DFT results

Formula, Space group, System, Method, Remark, Result
trigonal Hg3Mg3Se2Te4, "P3m1, #156", -, PET-MAD-S 1.6 (machine-learned potential), -, lowest zone-centre optic mode frequency (negative when imaginary) 15.65 cm^-1
tetragonal Ga2InP2Sb, "I-4m2, #119", on the lattice of InGa2As2Sb, PBEsol, -, lowest zone-centre optic mode frequency (negative when imaginary) 62.68 cm^-1
orthorhombic Ag2Al4IrNi, "Pmm2, #25", -, PBE, -, DOS within ~0.2 eV of EF 0.320 states/eV per atom
ordered Mg0.5Cd0.5Cl2, -, two-dimensional (2D) nanosheet, PBE+D3(BJ), -, ionisation energy 7.94 eV
Cd8SSeTe6, Pmm2, -0.5% biaxial strain in the (100) plane, PET-OMAD-S (machine-learned potential), -, atomic volume 31.9 Å3/atom
trigonal Co2Mn, "P-3m1, #164", +2% uniaxial strain along [1-100], LDA, -, atomic volume 9.9 Å3/atom
hexagonal B2PrRu3, "P6/mmm, #191", -3% biaxial strain in the (0001) plane, SevenNet-0 (machine-learned potential), -, strain energy per atom 26.27 meV atom⁻¹; ⟨σ∥⟩ (tension positive) -10.53 GPa
tetragonal Co3CrSe4Tl2, "P-4m2, #115", +2.4% shear strain between [110] and [001], rev-vdW-DF2, doubtful, mean NN distance 2.539 angstrom; shortest bond length from Se to its first coordination sphere 2.338 angstrom; longest Se–neighbour distance in the first coordination sphere 2.393 angstrom